First-principles data

Sc₃AuGa₅ in P6̄2m, No. 189
functional: DFT-r2SCAN
interband imaginary permittivity ε″ at 0.5 eV: 18
interband imaginary permittivity ε″ at 0.75 eV: 22
interband imaginary permittivity ε″ at 1 eV: 26
interband imaginary permittivity ε″ at 1.25 eV: 22
interband imaginary permittivity ε″ at 1.5 eV: 22
interband imaginary permittivity ε″ at 2 eV: 31

La₃Ru₂Sn₇ in Cmmm, No. 65
functional: DFT-r2SCAN
interband imaginary permittivity ε″ at 3 eV: 14
interband imaginary permittivity ε″ at 5 eV: 9.4

Mg₂Ag₈Zn in Imm2, No. 44
functional: DFT-r2SCAN
interband imaginary permittivity ε″ at 3 eV: 4.1
interband imaginary permittivity ε″ at 5 eV: 3.2

Sc3ZrRu in C2/m
functional: DFT-r2SCAN
interband imaginary permittivity ε″ at 3 eV: 14
interband imaginary permittivity ε″ at 5 eV: 8.2

NiAuSe2 in P63/mmc
functional: DFT-r2SCAN
interband imaginary permittivity ε″ at 0.5 eV: 8.7
interband imaginary permittivity ε″ at 0.75 eV: 6.4
interband imaginary permittivity ε″ at 1 eV: 18
interband imaginary permittivity ε″ at 1.25 eV: 25
interband imaginary permittivity ε″ at 1.5 eV: 12
interband imaginary permittivity ε″ at 2 eV: 10

YHfAl4 in F-43m
functional: DFT-r2SCAN
interband imaginary permittivity ε″ at 3 eV: 16
interband imaginary permittivity ε″ at 5 eV: 9.4

LaMnCuSi₂ in I4̄m2, No. 119
functional: DFT-r2SCAN
interband imaginary permittivity ε″ at 0.5 eV: 12
interband imaginary permittivity ε″ at 0.75 eV: 19
interband imaginary permittivity ε″ at 1 eV: 19
interband imaginary permittivity ε″ at 1.25 eV: 20
interband imaginary permittivity ε″ at 1.5 eV: 20
interband imaginary permittivity ε″ at 2 eV: 20

TiFe₄Al in F4̄3m, No. 216
functional: DFT-r2SCAN
interband imaginary permittivity ε″ at 3 eV: 16
interband imaginary permittivity ε″ at 5 eV: 8.6

NbPdAs₂ in Pnma, No. 62
functional: DFT-r2SCAN
interband imaginary permittivity ε″ at 0.5 eV: 42
interband imaginary permittivity ε″ at 0.75 eV: 38
interband imaginary permittivity ε″ at 1 eV: 37
interband imaginary permittivity ε″ at 1.25 eV: 34
interband imaginary permittivity ε″ at 1.5 eV: 27
interband imaginary permittivity ε″ at 2 eV: 18

Pd₅In₂Ga in Pbam, No. 55
functional: DFT-r2SCAN
interband imaginary permittivity ε″ at 3 eV: 9.0
interband imaginary permittivity ε″ at 5 eV: 6.4

LiFe6Ge5 in R-3m
functional: DFT-r2SCAN
interband imaginary permittivity ε″ at 0.5 eV: 65
interband imaginary permittivity ε″ at 0.75 eV: 48
interband imaginary permittivity ε″ at 1 eV: 36
interband imaginary permittivity ε″ at 1.25 eV: 29
interband imaginary permittivity ε″ at 1.5 eV: 28
interband imaginary permittivity ε″ at 2 eV: 22

Y₃MgPd₂CuAl₂ in Amm2, No. 38
functional: DFT-r2SCAN
interband imaginary permittivity ε″ at 3 eV: 11
interband imaginary permittivity ε″ at 5 eV: 6.4

LuAsSe in Pnma, No. 62
functional: DFT-r2SCAN
interband imaginary permittivity ε″ at 3 eV: 5.6
interband imaginary permittivity ε″ at 5 eV: 11

Sc₃Rh₄Al in R3̄m, No. 166
functional: DFT-r2SCAN
interband imaginary permittivity ε″ at 0.5 eV: 99
interband imaginary permittivity ε″ at 0.75 eV: 75
interband imaginary permittivity ε″ at 1 eV: 57
interband imaginary permittivity ε″ at 1.25 eV: 25
interband imaginary permittivity ε″ at 1.5 eV: 19
interband imaginary permittivity ε″ at 2 eV: 12

Zr₄GeSi₃ in Pm, No. 6
functional: DFT-r2SCAN
interband imaginary permittivity ε″ at 0.5 eV: 63
interband imaginary permittivity ε″ at 0.75 eV: 50
interband imaginary permittivity ε″ at 1 eV: 37
interband imaginary permittivity ε″ at 1.25 eV: 31
interband imaginary permittivity ε″ at 1.5 eV: 26
interband imaginary permittivity ε″ at 2 eV: 18

Mg5AgIn in P4/mmm
functional: DFT-r2SCAN
interband imaginary permittivity ε″ at 3 eV: 5.1
interband imaginary permittivity ε″ at 5 eV: 1.0

Pd6GaSb2 in P-62m
functional: DFT-r2SCAN
interband imaginary permittivity ε″ at 0.5 eV: 52
interband imaginary permittivity ε″ at 0.75 eV: 43
interband imaginary permittivity ε″ at 1 eV: 31
interband imaginary permittivity ε″ at 1.25 eV: 26
interband imaginary permittivity ε″ at 1.5 eV: 28
interband imaginary permittivity ε″ at 2 eV: 27

YMgAgCd in F4̄3m, No. 216
functional: DFT-r2SCAN
interband imaginary permittivity ε″ at 0.5 eV: 44
interband imaginary permittivity ε″ at 0.75 eV: 42
interband imaginary permittivity ε″ at 1 eV: 29
interband imaginary permittivity ε″ at 1.25 eV: 23
interband imaginary permittivity ε″ at 1.5 eV: 17
interband imaginary permittivity ε″ at 2 eV: 6.3

Pd₆PtAu₅ in Cmmm, No. 65
functional: DFT-r2SCAN
interband imaginary permittivity ε″ at 3 eV: 11
interband imaginary permittivity ε″ at 5 eV: 4.9

TiPt₉Ga₂ in P4/mmm, No. 123
functional: DFT-r2SCAN
interband imaginary permittivity ε″ at 3 eV: 22
interband imaginary permittivity ε″ at 5 eV: 6.6

Au₅Zn₂Ga₂ in C2/m, No. 12
functional: DFT-r2SCAN
interband imaginary permittivity ε″ at 3 eV: 8.3
interband imaginary permittivity ε″ at 5 eV: 4.7

Hf₆TiIn in P4/mmm, No. 123
functional: DFT-r2SCAN
interband imaginary permittivity ε″ at 0.5 eV: 90
interband imaginary permittivity ε″ at 0.75 eV: 51
interband imaginary permittivity ε″ at 1 eV: 48
interband imaginary permittivity ε″ at 1.25 eV: 40
interband imaginary permittivity ε″ at 1.5 eV: 32
interband imaginary permittivity ε″ at 2 eV: 21

Ni₂IrInB in P4/mmm, No. 123
functional: DFT-r2SCAN
interband imaginary permittivity ε″ at 3 eV: 7.4
interband imaginary permittivity ε″ at 5 eV: 8.0

Y₃PbC in Pm3̄m, No. 221
functional: DFT-r2SCAN
interband imaginary permittivity ε″ at 3 eV: 9.7
interband imaginary permittivity ε″ at 5 eV: 8.2